Formula & Space group & Case & Functional & Remark & Isotropic hyperfine coupling constant of ¹⁷⁷Hf [MHz] & ¹⁷⁷Hf anisotropic hyperfine parameter b (A∥ = a + 2b) [MHz] \\
\hline
m-hafnium(IV) oxide & - & F replacing O adjacent to Nb replacing Hf (F_O–Nb_Hf), charge -1, spin 1/2, on the O site with 3 Hf at a mean 2.08 Å, about C1 symmetry, nucleus: Hf with 7 O at 2.01 to 2.29 Å, 4.01 Å from the atom with the most spin & HSE06 hybrid DFT & hardly checked against measurements for such a metal; this charge is never the stable one; the isotropic part lacks core polarization & 6.31 & 0.20 \\
HfZrO4 & Pc & W on Hf's site next to interstitial O, polar orthorhombic phase, Hf and Zr in alternate (001) planes, charge -2, spin 1, about C1 symmetry, nucleus: Hf with 7 O at 2.04 to 2.25 Å, 3.59 Å from the atom with the most spin & DD-PBE0 on HSE06 geometries & hardly checked against measurements for such a metal; the isotropic part lacks core polarization & 6.87 & 0.39 \\
hexagonal germanium(IV) oxide & - & Hf replacing Ge adjacent to Hf replacing Ge (Hf_Ge–Hf_Ge), charge +1, spin 1/2, about C1 symmetry, nucleus: Hf with 4 O at 1.91 to 2.09 Å, part of the defect, 2.09 Å from the atom with the most spin & PBEsol on HSE06 geometries & a lower, rearranged state exists; the isotropic part lacks core polarization & -20.1 & 4.36 \\
w-aluminium nitride & - & Hf replacing Al (Hf_Al), charge -1, spin 1, about Cs symmetry, nucleus: Hf with 5 N at 2.06 to 2.80 Å, part of the defect and with the most spin & r2SCAN on HSE06 geometries & hardly checked against measurements for such a metal; the ground state is unsure; the orbital term is left out, and may be large; the isotropic part lacks core polarization & 90.0 & 12.1 \\
beta-trisilicon tetranitride & - & C replacing Si adjacent to Hf replacing Si (C_Si–Hf_Si), charge +1, spin 1/2, about C1 symmetry, nucleus: Hf with 5 N at 1.99 to 2.78 Å, part of the defect, 3.22 Å from the atom with the most spin & DD-PBE0 on HSE06 geometries & the isotropic part lacks core polarization & -6.16 & -0.42 \\
monoclinic zirconium(IV) oxide & P2_1/c & Al replacing Zr adjacent to Hf replacing Zr (Al_Zr–Hf_Zr), charge 0, spin 1/2, about C1 symmetry, nucleus: Hf with 7 O at 2.04 to 2.27 Å, part of the defect, 5.68 Å from the atom with the most spin & PBEsol on HSE06 geometries & a lower, rearranged state exists; the isotropic part lacks core polarization & -0.48 & 0.00 \\
zircon-type hafnium(IV) silicate & - & B replacing Si adjacent to F replacing O (B_Si–F_O), charge -1, spin 1/2, about Cs symmetry, nucleus: Hf with 7 O at 2.09 to 2.32 Å and 1 F at 2.18 Å, 3.39 Å from the atom with the most spin & r2SCAN on HSE06 geometries & this charge is never the stable one; the isotropic part lacks core polarization & 26.6 & 1.14 \\
α-quartz SiO2 & P3221 & C on Si's site next to Hf on Si's site, charge +1, spin 1/2, about C1 symmetry, nucleus: Hf with 4 O at 1.89 to 2.04 Å, part of the defect, 2.94 Å from the atom with the most spin & DD-PBE0 on HSE06 geometries & the isotropic part lacks core polarization & -0.87 & -0.09 \\